Calculated properties

Compound	Symmetry	Case	Functional	Work function φ [eV]
Hf4AlP	I422, tetragonal	(100) facet, 6.5-Å-thick slab	DFT (LDA)	2.95
Zr4FeAg	P4/mcc, tetragonal	(101) facet, 8.4-Å-thick slab	AM05	3.00
CaAuInGa	Cmc21, orthorhombic	(010) facet, 15.8-Å-thick slab	r²SCAN-L	3.09
MnAsS4	-	Sn-for-As substitution in a sheet, site fraction 1/6	BEEF-vdW	5.92
BaZrIr	P4/nmm, tetragonal	(100) facet, 9.3-Å-thick slab	r²SCAN+SOC	2.64
AuAl2	-	slab cut parallel to the (311) plane, t ≈ 13 Å, outermost Al atoms replaced with Sn	hybrid DFT (HSE06)	4.71
Mn3Fe2Co2	R-3m, rhombohedral	(0001) facet, 13.9-Å-thick slab	DFT (r2SCAN)	4.84
Hf2IrSi2	-	(100) film, about 8 Å thick (on the ordered crystal's own axes), with Ni for the outermost Ir	hybrid DFT (HSE06)	4.00
AuGa	P63/mmc, hexagonal	(11-20) facet, 5.8-Å-thick slab	DFT (PBEsol)	4.40
Mg3La3PdIn2	-	slab cut parallel to the (10-10) plane, thickness t ≈ 13 Å (ordered-cell indices), Sn substitution at the outermost In sites	hybrid DFT (HSE06)	2.98
Ru3Co2Ni2	R-3m, rhombohedral	(0001) facet, 14.3-Å-thick slab	BEEF-vdW	4.88
TiRh2Al	I4/mmm	(100) surface, 8.2 Å film	mBEEF	4.51